Simulation summary

Calculations on GdYCu₄ in Imm2, #44 with r²SCAN yield a theoretical density of 7.78 g/cc, an energy relative to competing phases of 0 meV per atom, an atomisation energy per atom of 4.18 eV atom⁻¹ and a density of states at the Fermi level of 0.62 per eV per atom.

With PBE, we obtain for ordered Ba₀.₅Sr₀.₅Si in Pmmn, #59 a calculated bandgap of 0.00 eV.

Calculations on the Cu₅Ga(010) surface in Pmmn, #59 with RPBE (remark: relaxed again to a volume 8% larger than its try's) yield a DFT (RPBE) adsorption energy for H* of -0.10 eV, a RPBE adsorption energy of CH₃ of 0.88 eV and a RPBE adsorption energy difference ΔE_H − ΔE_CH₃ of -0.98 eV.

Calculations on Si: silicon with 1 P and 2 Sb added, and 4 Si removed, in charge state +2, structure ee7ad8 with r²SCAN yield an E − E_initial of -0.42 eV.

Calculations on NaBaThF₇ in P2₁/m, #11 with LDA yield a cell volume per atom of 14.1 Å^3/atom.

With r²SCAN, we obtain for TiV₂Ru₅Ge₂ in R3m, #160 a theoretical density of 9.79 g/cc, an energy relative to competing phases of 26 meV per atom, an atomisation energy per atom of 5.84 eV atom⁻¹ and a density of states at the Fermi level of 0.51 per eV per atom.

Calculations on 850 °C-grown GaAs + 40% AlAs alloy (anion share 0.7, Be dopant at 10^19.2 atoms/cm³) with VASP (PBEsol) yield a common logarithm of the solubility per cubic centimeter of 20.68 and a chemical-potential supersaturation of -0.677 eV.

Calculations on the Th₃Rh(041) surface in Cmcm, #63 with r²SCAN yield a work function Φ of 2.99 eV.